Calculated properties

Q: What does r2SCAN give for Ca$_3$ZnAl$_3$Si$_2$ [P$\bar{6}$2m, no. 189]?
A: The shear modulus is 45.3 GPa, the modulus of elasticity in tension is 110 GPa, the Poisson's coefficient ν is 0.21, the D$_{calc}$ is 2.92 g/cm3, the bulk modulus is 64.0 GPa and the universal elastic anisotropy (A$_U$) is 0.31.

Q: What does r2SCAN give for Sr$_2$Pd$_5$Sb$_2$ [P4/mmm, no. 123]?
A: The reflectance (λ = 450 nm) is 50 %, the reflectance (λ = 550 nm) is 47 %, the reflectance (λ = 633 nm) is 41 % and the reflectance (λ = 650 nm) is 39 %.

Q: What does r2SCAN+rVV10 give for Na4SrBr6 [Cmcm]?
A: The conduction-band density-of-states effective mass is 0.33 m0, the 300 K effective density of conduction-band states N$_C$ is 4.8e+18 cm^-3, the CB1–CB2 separation is 0.41 eV, the hole effective mass m$_h$* is 2.3 m0, the hole DOS effective mass is 2.2 m0 and the effective valence band density of states (300 K) is 8.3e+19 cm^-3.

Task: estimate the HSE06 result for C3H7O8Yb [P-1].
Answer: computed E$_g$ 4.78 eV

Task: estimate the r2SCAN+U result for Sr$_2$ZnNi$_2$(PO$_4$)$_4$ [P1, no. 1].
Answer: first-neighbor distance r(P–O) 1.50 Å, first-neighbor distance r(Ni–O) 1.90 Å, first-neighbor distance r(Zn–O) 1.90 Å and first-neighbor distance r(Sr–O) 2.52 Å

Task: estimate the r2SCAN+rVV10 result for TiP$_2$S$_6$ [R3, no. 146].
Answer: mean Ti Bader volume 9.3 Å^3, mean P Bader volume 11.0 Å^3 and mean S Bader volume 27.9 Å^3

Q: What does r2SCAN give for Zr$_2$TaRh$_3$ [Immm, no. 71]?
A: The 4d-projected electron count per Zr site in the occupied bands is 2.9, the E$_F$-referenced center of mass of the occupied Zr 4d partial DOS is -2.60 eV, the 5d-projected electron count per Ta site in the occupied bands is 3.8, the E$_F$-referenced center of mass of the occupied Ta 5d partial DOS is -3.52 eV, the 4d-projected electron count per Rh site in the occupied bands is 8.2 and the E$_F$-referenced center of mass of the occupied Rh 4d partial DOS is -3.37 eV.

Q: What does r2SCAN+rVV10 shifted to the HSE06 gap give for Ra2SrSe3 [P-3m1]?
A: The energy at which direct absorption first reaches 1 per micrometre is 3.22 eV, the computed absorption edge offset above E$_g$ is 0.26 eV, the energy at which direct absorption first reaches 10 per micrometre is 3.49 eV, the direct-transition absorption coefficient α(589 nm) is 0.00 per μm and the maximum theoretical PV efficiency for a 0.5-micrometer-thick absorber (direct absorption only) is 2.4 %.

Q: What does r2SCAN give for PaPu$_4$S$_5$ [P$\bar{1}$, no. 2]?
A: The magnitude of the Pa spin magnetic moment with spin-orbit coupling is 0.63 Bohr magnetons and the magnitude of the Pu spin magnetic moment with spin-orbit coupling is 4.67 Bohr magnetons.

Task: estimate the r2SCAN result for Ca$_2$Sc$_3$Ge$_4$ [Pnma, no. 62].
Answer: average volume per atom 21.7 Å^3/atom

Task: estimate the r2SCAN result for SrPd$_4$P$_2$ [P4$_2$/mnm, no. 136].
Answer: interband imaginary permittivity ε″ at 3 eV 8.9 and interband imaginary permittivity ε″ at 5 eV 5.9

Q: What does HSE06 give for PmSnSbO$_6$ [P$\bar{3}$1c, no. 163] (remark: 4f levels left out)?
A: The computed E$_g$ is 5.00 eV.